Simulation summary

Within rev-vdW-DF2, atomic Cl adsorbed on Si-terminated NiSi2(111) precovered with 1.7 PF3 per nm² (1.15 nm² cell) (remark: an adsorbed state may be short-lived) is found to have a shortest bond from adsorbate Cl to surface Si of 2.11 Å.

atomic Cl adsorbed on Si-terminated NbSi2(10-12) precovered with 13.7 O per nm² (1.53 nm² cell) was studied in rev-vdW-DF2 (remark: the surface itself rearranges; the layer rearranges into a lower form than its reference; the layer has a lower arrangement that the search missed; may include a further rebuilding of the surface), where its shortest bond from adsorbate Cl to surface Si equals 2.02 Å.